At the SevenNet-0 (machine-learned potential) level, WMo2 (Fmmm) shows a formation energy of 0.0 eV/atom.